Simulation summary

rev-vdW-DF2 gives the band of the symmetric Mo-O stretch of O bonded to Hf and Mo (mixed with the skeletal bend at Hf bonded to seven O; one mode per cell) at the reacting site after the step O-H* + MoO2Cl2 → O-MoO2Cl* + HCl on hydroxylated (-111) surface of monoclinic HfO2 with 2.3 terminal OH/nm² and 2.3 bridging OH/nm² (1.3 nm² supercell) (remark: such values missed their lab check in r2SCAN+rVV10; the product may have lower forms) a harmonic wavenumber of 851 cm-1.
DFT-PBEsol gives the band of the Si-H stretch of SiH bonded to B and two Si (one mode per cell) at the reacting site after the step BH3(g) → BH2* + H* (at the two atoms of one dimer (bare Si and bare Ge)) on Si(001)-2×1 with adsorbed H on all spectator sites (2.4 nm² supercell) (remark: the product may have lower forms) a harmonic wavenumber of 2047 cm-1.
RPBE at r2SCAN's lattice predicts that a silicon–aluminum defect pair (SiN–AlSi) in beta-silicon nitride (charge +2, C1 symmetry, local vibrational mode: the 2nd highest of 3, mostly of atoms other than the defect's Al, in a phonon gap) (remark: its lab check passed, but had no case like this) has a harmonic wavenumber of 772 cm-1.
DFT-PBEsol gives the band of the wag of NH2 bonded to Hf and Si (the lower in wavenumber of 2 such; one mode per cell) at the reacting site after the step N-H* + HfCl4 → N-HfCl3* + HCl on (101) facet of SiO2 (α-cristobalite) terminated by NH2 at an areal density of 4.9 nm⁻² (1.6 nm² supercell) (remark: such values missed their lab check in r2SCAN+rVV10; one of several forms of this termination; the product may have lower forms) a harmonic wavenumber of 868 cm-1.
DFT-PBEsol predicts that the band of the rock of AsH2 bonded to Ge (mixed with the wag of AsH2 bonded to Ge; one mode per cell) at the reacting site after the step AsH3(g) → AsH2* + H* (at two bonded surface atoms (bare Ge and bare Ge)) on otherwise H-covered Ge(110) (1.4 nm² cell) (remark: the product may have lower forms) has a harmonic wavenumber of 581 cm-1.
DFT-r2SCAN predicts that O on C's site next to interstitial O in 4H-SiC (P63mc) (4H polytype, charge 0, C1 but nearly Cs symmetry, local vibrational mode: the highest of 3, an asymmetric Si-O-Si stretch) has a harmonic wavenumber of 1122 cm-1 and a harmonic wavenumber (¹⁸O in place of ¹⁶O at both of the defect's O) of 1074 cm-1.
rev-vdW-DF2 predicts that the band of the bend of OH bonded to two Al (the highest in wavenumber of 4 such; one mode per cell) at the reacting site after the step O-H* + MoOCl4 → O-MoOCl3* + HCl on hydroxylated (0001) surface of α-Al2O3 at a bridging OH coverage of 15.3 nm⁻² (1.4 nm² supercell) (remark: such values missed their lab check in r2SCAN+rVV10; the product may have lower forms) has a harmonic wavenumber of 971 cm-1.
r2SCAN+rVV10 predicts that the band of the bend of NH bonded to three Ti (the 2nd highest in wavenumber of 3 such; 10 modes per cell) on TiN(111), with a full layer of NH in the places of the next N (0.9 nm² cell) (remark: such values missed their lab check in r2SCAN+rVV10; an idealized termination; less sure, as it couples to atoms that were held) has a harmonic wavenumber (intensity-weighted mean) of 638 cm-1 and a harmonic wavenumber with D in place of H of 556 cm-1.
RPBE at r2SCAN's lattice gives a hydrogen–oxygen defect pair (H_i–O_As) in zinc blende aluminum arsenide (charge 0, Cs symmetry, local vibrational mode: the 3rd highest of 10 found about its light atoms, a bend or wag of H across its bonds to Al and Al) (remark: further local modes may be missing) a harmonic wavenumber (64-site cell, one k-point) of 596 cm-1.
ωB97X-D3(BJ) predicts that gaseous SeS2 (name: selenium disulfide) has a harmonic wavenumber (mode 1 of 3 in ascending order) of 200 cm-1, a harmonic wavenumber (mode 2 of 3 in ascending order) of 471 cm-1 and a harmonic wavenumber (mode 3 of 3 in ascending order) of 538 cm-1.
DFT-r2SCAN gives a hydrogen–hydrogen defect pair (H_i–H_i) in magnesium oxide (Fm-3m) (charge 0, C3v symmetry, local vibrational mode: the 4th highest of 4, mainly a rattling of the whole H2 molecule) (remark: the structure may be metastable in r2SCAN; the structure changed as it relaxed) a harmonic wavenumber of 1109 cm-1, a harmonic wavenumber (D in place of H at both of the defect's H) of 889 cm-1 and a harmonic wavenumber (¹⁸O in place of ¹⁶O at a nearby O) of 1097 cm-1.
HSE06 at r2SCAN's lattice predicts that a hydrogen–gallium defect pair (H_i–Ga_In) in bixbyite indium oxide (Ia-3) (charge +1, C1 symmetry, local vibrational mode: the highest of 4, mainly a stretch of O-H) (remark: rough, as the stretch pulls hard on its neighbours) has a harmonic wavenumber of 3460 cm-1.
ωB97X-D3(BJ) predicts that gaseous SnH2Cl⁺ (singlet, cation of: chlorodihydridotin) has a harmonic wavenumber (mode 1 of 6 in ascending order) of 458 cm-1, a harmonic wavenumber (mode 2 of 6 in ascending order) of 459 cm-1, a harmonic wavenumber (mode 3 of 6 in ascending order) of 576 cm-1, a harmonic wavenumber (mode 4 of 6 in ascending order) of 656 cm-1, a harmonic wavenumber (mode 5 of 6 in ascending order) of 2067 cm-1 and a harmonic wavenumber (mode 6 of 6 in ascending order) of 2106 cm-1.
rev-vdW-DF2 gives the band of the Al-N stretch of NH2 bonded to Al (mixed with the motion of the slab's own bonds; one mode per cell) at the reacting site after the step N-H* + HfCl4 → N-HfCl3* + HCl on AlN(10-10) with all Al on-top sites singly occupied by NH2 and all N on-top sites by H (0.9 nm² supercell) (remark: the product may have lower forms) a harmonic wavenumber of 713 cm-1.
rev-vdW-DF2 predicts that the band of the Ga-N stretch of NH2 bonded to Ga (mixed with the torsion of NH2 bonded to Ga; motion of the slab's own bonds; 10 modes per cell) on GaN(0001), with NH2 on three in four of the top Ga atoms and NH3 on the rest (1.0 nm² cell) (remark: the slab has an unscreened polarization field) has a harmonic wavenumber (intensity-weighted mean) of 542 cm-1.
PBEsol at r2SCAN's lattice predicts that hydrogen in an interstitial position (H_i) in sinoite (disilicon dinitride oxide) (charge +1, C1 symmetry, local vibrational mode: the only one, mainly a stretch of N-H) has a harmonic wavenumber of 3144 cm-1.